| compound | symmetry | system | method | result |
|---|---|---|---|---|
| HfZr6N7 | C2/m | neutral O interstitial, 28-atom cell | BEEF-vdW | electronic density of states near the Fermi level (within about 0.4 eV) 0.289 states/eV per atom |
| SrCaHf2Sb4 | P2/m | - | DFT-PBEsol | electronic density of states near the Fermi level (within about 0.4 eV) 0.259 states/eV per atom; mixing enthalpy with respect to R-3m CaHfSb2 and R-3m SrHfSb2 5.617 meV per atom |
| TiSnSe4 | P-3m1 | point defect Ta_{Ti}, site fraction 1/6 | rVV10 | electronic density of states near the Fermi level (within about 0.4 eV) 0.373 states/eV per atom |
| La3Rh2 | R-3 | point defect V_{La}× (14-fold site), supercell size: 30 atoms | N12-SX | electronic density of states near the Fermi level (within about 0.4 eV) 0.553 states/eV per atom |
| Ru3Rh | P6_3/mmc | point defect Mn_{Ru}, site fraction 1/18 | r2SCAN+rVV10 | electronic density of states near the Fermi level (within about 0.4 eV) 0.869 states/eV per atom; spin polarization ratio near the Fermi energy 3.93 %; total spin moment m_s of the cell 2.492 μB; highest spin magnetic moment among all atomic sites 3.444 μB |
| Ta11W | Cmmm | - | DFT-HSE06 | electronic density of states near the Fermi level (within about 0.4 eV) 0.986 states/eV per atom |
| SrTiB4 | Cmmm | - | DFT-r2SCAN | electronic density of states near the Fermi level (within about 0.4 eV) 0.310 states/eV per atom |
| Mo4MgAl19 | P1 | middle pair | DFT-r2SCAN | electronic density of states near the Fermi level (within about 0.4 eV) 0.211 states/eV per atom |
| CdPtGe | Pnma | - | r2SCAN+rVV10 | electronic density of states near the Fermi level (within about 0.4 eV) 0.309 states/eV per atom |
| Mg5Rh4Bi | P4/mmm | point defect Pt_{Rh} (14-fold site), site fraction 1/16 | DFT-r2SCAN | electronic density of states near the Fermi level (within about 0.4 eV) 0.433 states/eV per atom |
| Ru3PtGa4 | R-3m | - | DFT-r2SCAN | electronic density of states near the Fermi level (within about 0.4 eV) 0.328 states/eV per atom |
| Sc2ZnAl3 | Pmm2 | neutral Zn vacancy, 36-atom cell | DFT (LDA) | electronic density of states near the Fermi level (within about 0.4 eV) 0.564 states/eV per atom |